Computed values

SCAN+rVV10 gives cubic CoNiCuAl [F-43m] (remark: doubtful: it includes the strain energy of another functional's geometry) a ΔH$_f$ of -0.27 eV per atom.